Simulation summary

PBEsol+DMFT predicts that WMo2Se4Te2 (P-6m2) has a largest paramagnetic-state d-shell local moment at long times of 0.000 μ_B and a largest instantaneous d-electron local moment of 1.767 μ_B. HSEsol predicts that Na2CaGe (Fm-3m, no. 225) has a cell volume per atom of 23.5 Å³ per atom. HSE06 predicts that MgCd3TeSe3 (R3m, no. 160) has a calculated Eg^dir of 1.803 eV and a hole conductivity effective mass (directional harmonic mean) of 0.319 mₑ. r2SCAN predicts that Mn4AgC2As (P-6m2, no. 187) has a mass density of 7.459 g/cm3, an average nearest-neighbor distance ⟨dNN⟩ of 2.171 Å, an a-axis length of 2.977 Å, a lattice parameter c of 12.38 Å and an average distance from the Ag site to its 12 nearest neighbors of 2.909 Å. SevenNet-l3i5 (machine-learned potential) gives Zr5Se4 (I4/m, no. 87) a cell volume per atom of 22.8 Å³ per atom. PBEsol gives PbHfO3 (Ima2, no. 46) (+3% shear strain between [001] and [010]) a conduction-band effective mass of 0.44 mₑ. PBEsol gives Mn2Rh3P (P-3m1, no. 164) a density of states within about 0.2 eV of the Fermi energy of 0.744 states/eV per atom, a near-EF spin polarization of -17.65 % and a largest atomic spin magnetic moment of 3.626 μ_B. PBEsol predicts that Cd6SnS3Se4 (Cm, no. 8) (+1% biaxial strain in the (001) plane) has a density of states within about 0.4 eV of the Fermi energy of 0.085 states/eV per atom, an energy difference ΔE with respect to the unstrained lattice of 1.352 meV/atom and an average in-plane normal stress (+ tensile, − compressive) of 1.139 GPa.